Computed values

NbIrSi (F-43m)
functional: HSE06
calculated band gap E<sub>g</sub>: 1.2 eV

Ti4CrWAl2Ga2 (Pm), 4 + 4 superlattice
functional: LDA
calculated band gap E<sub>g</sub>: 0.0 eV

Cr<sub>3</sub>Co (Pm-3n)
functional: MS0
E<sub>f</sub>: 0.2 eV/atom

TaNiPt (C2/m), 2 + 2 superlattice
functional: SevenNet-l3i5 (machine-learned potential)
mean atomic volume: 15 Å³ per atom

AgInSe2 (R3m)
functional: r²SCAN
E<sub>f</sub>: -0.5 eV/atom
expt.: AgInSe2 (I-42d): formation enthalpy -241.8 kJ/mol

Sc<sub>4</sub>CuAuZnAl (P3m1), superlattice with a 3 + 3 repeat
functional: PBEsol
E<sub>f</sub>: -0.5 eV/atom

Nb<sub>3</sub>TaTiMo<sub>2</sub> (R3m), superlattice with a 1 + 1 repeat
functional: PET-OMat-S (machine-learned potential)
θ<sub>D</sub>^el: 234.9 K

CoSi (cobalt monosilicide) (Pmmn)
functional: PBEsol
D(E) averaged from about 0.4 eV below to about 0.4 eV above E<sub>F</sub>: 0.689 states/eV per atom
electron spin polarization in an energy window around E<sub>F</sub>: 1.57 %
largest on-site spin moment: 0.371 μB

Sc<sub>3</sub>TiNiPt (Pmma), superlattice with a 2 + 2 repeat
functional: MACE-MPA-0 (machine-learned potential)
mean atomic volume: 18 Å³ per atom

AgCu<sub>6</sub>In (P-6m2)
functional: PET-MAD-S 1.6 (machine-learned potential)
mean atomic volume: 13 Å³ per atom

Ba2AgAuIn (Pmmm), 1 + 1 superlattice
functional: r²SCAN
average distance from Au to its 10 nearest neighbors: 3.307 Å

Ta<sub>4</sub>Nb<sub>2</sub>Mo<sub>3</sub>W<sub>3</sub> (R-3m), superlattice with a 2 + 2 repeat
functional: PBEsol
D(E) averaged from about 0.4 eV below to about 0.4 eV above E<sub>F</sub>: 0.741 states/eV per atom

ordered K<sub>0.5</sub>Rb<sub>0.5</sub>GdSeS (Pm), superlattice with a 2 + 2 repeat
functional: HSE06
magnetization M: 1.8 μB/atom

Cu3Ag3In2 (R-3m), 2 + 2 superlattice
functional: r²SCAN
mass density: 9.494 g cm⁻³
average nearest-neighbor distance: 2.714 Å
lattice parameter a: 5.740 Å
unit-cell edge length c: 27.36 Å
average distance from Ag to its 12 nearest neighbors: 2.900 Å
average distance from Cu to its 12 nearest neighbors: 2.793 Å

EuHCl (P4/nmm)
functional: SevenNet-0 (machine-learned potential)
E<sub>f</sub>: -1.6 eV/atom

TiRu (P4/nmm)
functional: r²SCAN
mass density: 8.233 g cm⁻³
average nearest-neighbor distance: 2.524 Å
lattice parameter a: 3.133 Å
unit-cell edge length c: 6.121 Å
average distance from Ti to its 14 nearest neighbors: 2.873 Å